First-principles data

According to optB86b-vdW, a (001)-oriented Zn2C surface in #136 (8.2 Å thin film) (remark: doubtful: it includes the strain energy of another functional's geometry) has a specific surface energy of 1.55 J/m2.
At the r²SCAN+rVV10 level, a two-dimensional (2D) nanosheet of mackinawite (FeS) in #129 (1L) shows an electronic density of states near the Fermi level (within about 0.2 eV) of 0.480 states/eV per atom.